DFT results

1. AlTi4SiN2 (P-6m2, No. 187), neutral antisite N on the Si sublattice, supercell size: 32 atoms: PBEsol density of states within about 0.4 eV of the Fermi level 0.436 states/eV per atom